DFT results

When Mo2TaHf [P4/mmm, No. 123] is calculated with PBEsol, the resistivity times mean free path, ρλ (mean over directions) is 5.251 10⁻¹⁶ Ω m², the resistivity times mean free path, ρλ (in the basal plane) is 5.173 10⁻¹⁶ Ω m², the resistivity times mean free path, ρλ (along c) is 5.415 10⁻¹⁶ Ω m², the Poisson's ratio (Hill average) is 0.392, the longitudinal speed of sound in a polycrystal is 4.416 km/s and the transverse speed of sound in a polycrystal is 1.861 km/s. When L12 Pd3Fe [Pm-3m, No. 221] (at 10 GPa) is calculated with r2SCAN, the volume is 13.7 Å³/atom. When Al2Mo3Nb3 [Pmm2, No. 25] is calculated with PBEsol, the electron-phonon coupling constant λ is 0.815 and the electrons' mean free path at 300 K is 1.654 nm. We ran HISS on L12 Pd3V (+2.25% uniaxial strain parallel to [111]) (remark: not the ground state; doubtful; without LO-TO splitting) and found that its highest zone-center phonon frequency is 203 cm-1. When GaHg2Y3 [P4/mmm, No. 123] (in the Y3Au2Ga lattice) is calculated with HSE06, the lowest optical phonon at the zone centre (negative if imaginary) is 58.29 cm⁻¹. When Hf4AgCu [P4/mmm] is calculated with HSE06, the lowest optical phonon at the zone centre (negative if imaginary) is 55.55 cm⁻¹. When PtSnTiS6 [R3, No. 146] ((0001) in-plane biaxial strain of +2.4%) is calculated with vdW-DF-C09 (remark: doubtful: the cells may differ in a second way, such as a distortion that only some of them made, so their differences needn't come from the stated change; without LO-TO splitting), the highest zone-center phonon frequency is 320 cm-1. When Au4PdCa [F-43m, No. 216] is calculated with PET-OMAD-S (machine-learned potential), the lowest optical phonon at the zone centre (negative if imaginary) is 35.39 cm⁻¹. When NaBiF4 [P4/mmm] is calculated with PBEsol, the elastic constant C33 is 90.68 GPa, the elastic constant C44 is 14.60 GPa, the Poisson's ratio (Hill average) is 0.311, the longitudinal speed of sound in a polycrystal is 4.079 km/s, the transverse speed of sound in a polycrystal is 2.135 km/s and the elastic Debye temperature is 293.3 K. We ran SevenNet-l3i5 (machine-learned potential) on CdSn3SSe3 [R3m, No. 160] and found that its lowest optical phonon at the zone centre (negative if imaginary) is 27.77 cm⁻¹. We ran HSE06 on AlGa4SbAs4 [R3m, No. 160] and found that its calculated band gap is 0.58 eV. When YLaSiSe [R3m, No. 160] is calculated with WC (remark: doubtful: it includes the strain energy of another functional's geometry), the formation energy is -1.33 eV/atom. When B2PAs [I-42d, No. 122] (-4.5% uniaxial strain parallel to [110]) is calculated with EV93, the calculated band gap is 0.91 eV. We ran HSE06 on SnNa2Cl5F [Cm, No. 8] and found that its formation energy is -1.63 eV/atom. We ran MS-B86bl on Au4La [I4/mmm, No. 139] and found that its density of states within about 0.2 eV of the Fermi level is 0.363 states/eV per atom. We ran r2SCAN on SrO4 [C2/c] and found that its calculated band gap is 0.00 eV.